Computed values

crystal; space group; system; theory; remark; result
InGaZnO4 (amorphous, quench rate = 3 K/ps); -; "Ga atom (bonded to 4 O; 2.61 Å from the defect) at interstitial H (charge -1; as H on metal; nearest metals In at 1.8 Å, Ga at 2.1 Å, Ga at 2.6 Å, Ga at 2.8 Å and Ga at 2.8 Å)"; HSE06 on r²SCAN geometries; "such values missed their lab check; a learned potential made the glass; usually not the lowest form at this charge; includes a lasting rearrangement of the glass"; nuclear quadrupole coupling constant C_Q of ⁷¹Ga 15.6 MHz
purple plague (gold dialuminide); Fm-3m; no grain boundaries, completely diffuse surface scattering, orientation average; r²SCAN + spin-orbit coupling + a Boltzmann size-effect model; "not checked against measurements; its bulk resistivity comes from a calculation that missed its lab check"; "295 K resistivity of a square nanowire, 5 nm × 5 nm cross-section 29.3 μΩ cm; 295 K resistivity of a square nanowire, 10 nm × 10 nm cross-section 18.1 μΩ cm; 295 K resistivity of a square nanowire, 20 nm × 20 nm cross-section 12.3 μΩ cm; 295 K resistivity of a square nanowire, 50 nm × 50 nm cross-section 8.88 μΩ cm"
bare MgO(100); -; "etch step *MgF + HF(g) → *MgF-F + H (on 1 O) (HF splitting its H-F bond; once the site has reacted with 1 HF), 1.41 nm² cell"; rev-vdW-DF2//r²SCAN+rVV10; "not checked against measurements; other bonds change too; the product isn't quite the equation's"; reaction energy from separated reactants to product -0.87 eV
gaseous PtMe(cod)⁺; -; singlet, cation of: (1,5-cyclooctadiene)(methyl)platinum; ωB97X-D3(BJ); -; zero-point vibrational energy 6.039 eV
thermal ALD of TiAl on Al-terminated γ-TiAl(110) from Ti(N(CH3)2)3Cp, then Al(CH3)2Cl, then H2; -; doses: 10 Pa for 2 s then 100 Pa for 10 s then 100 Pa for 10 s, with 5 s purges; a mean-field microkinetic model on optB88-vdW//rev-vdW-DF2 (worse than guessing on published processes); "this model missed its lab check; the model has no sink for the precursor's carbon, so any that stays limits growth; no growth of TiAl, with solid TiC favoured; that may be false, as this functional puts deposition too far uphill"; "net number of Al atoms deposited per unit area per cycle at 200 °C 0.00 atoms/nm²; net number of Ti atoms deposited per unit area per cycle at 200 °C 0.00 atoms/nm²"
reaction Al(Me-amd)(CH3)* → Al(Me-amd)* + CH3* on Co(0001); -; Me-amd: N,N'-dimethylacetamidinate; optB88-vdW//rev-vdW-DF2; this method puts whole depositions too far uphill; reaction energy relative to isolated adsorbed species, without coadsorbate interactions 0.03 eV
sinoite (disilicon dinitride oxide); -; F-vacancy pair (F_O–V_Si), charge -1, spin 1, about C1 symmetry, nucleus: Si with 1 O at 1.63 Å and 3 N at 1.69 to 1.74 Å, 1.69 Å from the atom with the most spin; HSE06; the isotropic part lacks core polarization; "²⁹Si Fermi contact term 15.0 MHz; anisotropic part b of the silicon-29 hyperfine interaction (where A∥ = a + 2b) -1.20 MHz"
Lu in place of Ga at the 180° domain wall on (21-30) in wurtzite GaN; -; an IDB* with a kink every 2½ cells, whose step moves those kinks, charge 0, one defect per 87 Å² of wall; r²SCAN on r²SCAN+rVV10 geometries; not checked against measurements; "defect binding energy at the domain wall, where positive values favour binding 0.091 eV; magnitude of ΔE between the domains on either side of the wall 0.000 eV"
bixbyite diindium trioxide; -; Si-vacancy pair (Si_In–V_O), charge +3, on the In site with 6 O at 2.13 to 2.23 Å, atom: O with 1 Si at 1.66 Å and 3 In at 2.38 to 2.43 Å, 1.7 Å from the defect; HSE06 ΔSCF on r²SCAN geometries; such values missed their lab check; O 1s core-level shift (CLS) referenced to the ideal bulk crystal 1.71 eV
OH-terminated α-cristobalite SiO2(101) bearing 4.9 single Si–OH groups per square nanometer; -; "surface O atom (bonded to Si, and to Si of the adsorbate; level with the adsorbate-free surface's top heavy atom) beside the adsorbed product of the step O-SiMe2(NMe2)* + O3 → O-SiMe2(NMeCH2-OOOH)* (earlier: SiMe2(NMe2)2 binds at O-H and loses NMe2 as HNMe2), at a coverage of 0.61/nm²"; r²SCAN ΔSCF on r²SCAN+rVV10 geometries; "its lab check passed, but had no case like this; the product may have lower forms"; "binding energy Eb of the oxygen 1s level with respect to the vacuum level of the surface without adsorbates (calibrated to one measured line) 537.80 eV; O 1s chemical shift referenced to the substrate's own O 1s line -0.18 eV; initial-state contribution to the substrate-referenced oxygen 1s binding-energy shift -0.11 eV; relaxation contribution to the O 1s chemical shift with respect to the substrate peak -0.07 eV"
Al on Ti's site in a stack of amorphous HfO2 between TiN(001) electrodes with 5.2 more O per nm²; -; 0.9 Å from the electrode's outer plane at interface 1, at a site bonded to 5 N + 1 O, 8.6×10¹³ per cm²; r2SCAN; "one site in one model; the defect moves or rebonds away from this site; includes another atom's leaving its site; includes a wider rearrangement of the stack; not checked against measurements"; formation energy at the electrode's Fermi level, against fcc Al and hcp Ti 0.75 eV
NbPt3; Pmmn; r2SCAN-optimized geometry with lattice parameters a < c < b; r²SCAN + spin-orbit coupling; -; "ballistic-limit conductance per cross-sectional area, current crossing the (001) plane 0.282 ×10¹⁵ S/m²; ballistic-limit conductance per cross-sectional area, current crossing the (100) plane 0.472 ×10¹⁵ S/m²; ballistic-limit conductance per cross-sectional area, current crossing the (010) plane 0.516 ×10¹⁵ S/m²; ballistic-limit conductance per cross-sectional area, current crossing the (110) plane 0.495 ×10¹⁵ S/m²; ballistic-limit conductance per cross-sectional area, current crossing the (101) plane 0.421 ×10¹⁵ S/m²; ballistic-limit conductance per cross-sectional area, current crossing the (011) plane 0.416 ×10¹⁵ S/m²"
GaAs (F-43m) with Zn replacing 3.12% of the Ga atoms (6.9×10²⁰ cm⁻³); -; neutral dopants in a periodic supercell, undoped r2SCAN lattice parameters, without SOC; HSE06 on r²SCAN geometries; this method missed its lab check; "band-filling shift of the absorption edge for as many holes in the rigid bands of the dopant-free host 0.437 eV; optical m* (undoped host, RBA, same hole density p) 0.403 mₑ; rigid-band unscreened plasma energy of the pristine host at equal hole density 1.53 eV"
gas-phase ion-pair formation e⁻ + MoCl5(NHMe2) → MoCl5⁻ + HNMe2⁺ + e⁻; -; -; r²SCAN-D4//ωB97X-D3(BJ); not checked against measurements; 0 K thermochemical threshold energy 5.18 eV
slab model of the antipolar orthorhombic Pbca ZrO2 (010) surface (free-standing, 6 cation layers); -; orientation given for a 10.1 × 5.3 × 5.1 Å bulk cell, each surface with 2 NH in place of 2 O per 51 Å²; r²SCAN+rVV10; not checked against measurements; "relative change in interlayer spacing from the bulk value for cation layers 1 and 2 (layer 1 at the surface, mean of the two faces) -5.2 %; relative change in interlayer spacing from the bulk value for cation layers 2 and 3 (layer 1 at the surface, mean of the two faces) 0.8 %; relative change in interlayer spacing from the bulk value for cation layers 3 and 4 (layer 1 at the surface, mean of the two faces) -0.2 %"
3R-moly disulfide; R3m; substitutional B impurity at the Mo site; HSE06; not checked against measurements; "zero-phonon line (ZPL) for electron capture at q = 0 1.11 eV; structural relaxation energy after a defect of charge 0 captures an electron 0.09 eV; avg. phonon energy (e⁻ capture at q = 0) 29 meV; S (Huang–Rhys, lower bound) for e⁻ capture at q = 0 3.0; classical barrier for nonradiative electron capture in the 0 charge state 2.95 eV; Eem (radiative e⁻ capture, initial charge 0) 1.02 eV"
monoclinic gallium sesquioxide; -; Ge-H pair (Ge_Ga–H_i), charge state 0, 4-fold coordinated Ga site, C1 symmetry; r2SCAN; -; "H–Ge bond length at the defect 1.570 Å; net spin magnetic moment 0 Bohr magnetons"
Pt5CdP; P4/mmm; r²SCAN geometry; HSE06; -; "ballistic-limit conductance per cross-sectional area, current crossing the (001) plane 0.412 ×10¹⁵ S/m²; ballistic-limit conductance per cross-sectional area, current crossing the (100) plane 0.451 ×10¹⁵ S/m²; ballistic-limit conductance per cross-sectional area, current crossing the (110) plane 0.450 ×10¹⁵ S/m²; ballistic-limit conductance per cross-sectional area, current crossing the (101) plane 0.457 ×10¹⁵ S/m²; ballistic-limit conductance per cross-sectional area, current crossing the (111) plane 0.460 ×10¹⁵ S/m²"
a shorted capacitor of wurtzite Al0.67Sc0.33N (0001) between Pt(111) electrodes; -; 8 cation planes thick, ordered alloy with zigzag chains of the rarer cation, fcc Pt strained to fit the film, single domain, with 1 N added for each outermost cation at its top interface; RPBE on r²SCAN+rVV10 geometries; "not checked against measurements; an interface reacted"; "average electron barrier of the two contacts, poled up minus poled down -0.41 eV; energy difference between polarization states (up minus down) -0.62 J/m²"
the gas-phase reaction Sb(NMe2)2 → Sb(NMe2) + NMe2; -; -; r²SCAN-D4//PBE0-D3(BJ); "not checked against measurements; a ground state's spin is unsure"; bond dissociation energy at 298 K (as an enthalpy) 185.8 kJ mol⁻¹
amorphous Al2O3 with 7.2 OH per 100 Å² of surface; -; reaction O-H* + TiCl4 → O-TiCl3* + HCl, simulation cell cross-section 1.11 nm²; ωB97M-V//r²SCAN+rVV10; "r2SCAN+rVV10 missed its lab check on barriers; one patch of a glass that a learned potential made; other bonds change too; the slab has a lower form"; "activation barrier relative to the adsorbed state 0.59 eV; ETS relative to the separated reactants -1.12 eV"
the aqueous cleavage of the Si-N bond of Si(NH2)3-NHSi(OH)3 (a cluster model of silicon nitride) by water (helped by H3PO4); -; 3 further explicit waters, etchant at 1 mol/L, associative path; LC-ωPBE-D3(BJ)/SMD//B3LYP-D4; this method missed its lab check; relative Gibbs energy of the post-reaction complex (25 °C, separated reactants as zero) -110.3 kJ mol⁻¹
B-Ta2O5; C2/c; Zn on Ta's site; r²SCAN with HSE06 band edges; -; "zero-phonon line (ZPL) for electron capture at q = +1 3.15 eV; structural relaxation energy after a defect of charge +1 captures an electron 2.79 eV; avg. phonon energy (e⁻ capture at q = +1) 28 meV; S (Huang–Rhys, lower bound) for e⁻ capture at q = +1 100.3; classical barrier for nonradiative electron capture in the +1 charge state 0.01 eV"
freestanding (100) film of orthorhombic TiO2 (brookite, space group Pbca) with a thickness of 6 cation layers; -; 9.2 × 5.4 × 5.1 Å cell setting, -2% equibiaxial strain, adsorbate-free; r²SCAN+rVV10; "the same calculation in HSE06 missed its lab check; the k-mesh can miss a band edge"; IP (bulk VBM, average of both sides) 7.93 eV
LiLaGe2; Pnma; r2SCAN structure, axes b < a < c; r²SCAN + spin-orbit coupling; -; "ballistic-limit conductance per cross-sectional area, current crossing the (001) plane 0.118 ×10¹⁵ S/m²; ballistic-limit conductance per cross-sectional area, current crossing the (100) plane 0.134 ×10¹⁵ S/m²; ballistic-limit conductance per cross-sectional area, current crossing the (010) plane 0.208 ×10¹⁵ S/m²; ballistic-limit conductance per cross-sectional area, current crossing the (110) plane 0.198 ×10¹⁵ S/m²; ballistic-limit conductance per cross-sectional area, current crossing the (101) plane 0.129 ×10¹⁵ S/m²; ballistic-limit conductance per cross-sectional area, current crossing the (011) plane 0.200 ×10¹⁵ S/m²"
amorphous HfO2 with 6.7 OH per 100 Å² of surface; -; reaction O-H* + SiPh(OMe)3 → O-SiPh(OMe)2* + MeOH (SiPh(OMe)3 = trimethoxy(phenyl)silane), simulation cell cross-section 1.19 nm²; HSE06-D3(BJ)//r²SCAN+rVV10; "r2SCAN+rVV10 missed its lab check on barriers; includes a surface proton's move; one patch of a glass that a learned potential made; the saddle covers only part of the step"; activation barrier relative to the adsorbed state 0.79 eV
reaction cyclo[C(CH2CH3)(Si)CHCHCHCH]* → (EtCp)* + Si* on Ru/Si-terminated CsCl-type RuSi(110); -; -; harmonic transition-state theory on RPBE//rev-vdW-DF2; -; "log₁₀ of the forward rate constant kf (s⁻¹) at 200 °C 8.4; log₁₀ of the forward rate constant kf (s⁻¹) at 300 °C 9.4; log₁₀ of the forward rate constant kf (s⁻¹) at 400 °C 10.1; log10 of the reverse rate constant in s⁻¹ at 300 °C, per site at unit coverages 11.2"
the gas-phase dissociation FeI(CO)4⁻ → FeI(CO)3⁻ + CO; -; -; ωB97M-V//ωB97X-D3(BJ); "not checked against measurements; the double hybrid and the other functionals disagree; a ground state's spin is unsure"; dissociation energy at 0 K 0.76 eV
polar o-ZrO2 with 6.25% of the cations replaced by Ti; -; (111) film, -1% biaxial strain, Zr30Ti2O64 SQS cell, homogeneous polarization switching via Pbcm with O crossing the cation planes; r²SCAN+rVV10; -; "transition-state cell volume normalized per cation site 32.65 Å^3; theoretical band-gap energy (at the transition state) 3.58 eV"
interstitially dissolved N at the [1-10] symmetric tilt Σ3 (111) grain boundary in CsCl-type IrAl; -; Γ = 1/0.62 atoms/nm²; RPBE; "not checked against measurements; the fracture surfaces are metastable"; effect of solute on work of separation, per solute atom, Rice-Wang (positive = cohesion-enhancing, negative = embrittling), ground-state solute site on either fracture surface -0.44 eV
fully Si–OH terminated 4H-SiC(0001) (one OH per top Si) after F replaces 12.2 × 10¹⁴ OH per cm²; -; removal of one surface atom as SiF(g), 0.98 nm^2 surface supercell; RPBE//r²SCAN+rVV10; "not checked against measurements; a rebuilt layer, which a real surface needn't reach; an upper bound; on the hexagonally stacked one of this polytype's two terraces; the starting surface has a lower form"; removal energy at the easiest site found, with any ligands taken from the surface 8.35 eV
pristine Mo(110); -; "reaction Mo(NMe2)4 → C8H23MoN4* + H* (by C-H scission; Mo(NMe2)4 = tetrakis(dimethylamido)molybdenum) at a full inhibitor layer of butanethiol (bound by BuSH → C4H9S* + ½ H2; 5.9 per nm²), less one molecule per cell,, simulation cell cross-section 1.54 nm²"; optB88-vdW//r²SCAN+rVV10; "not checked against measurements; a product has no bond to the surface, and might desorb"; reaction energy from the separated reactants to the adsorbed products 0.50 eV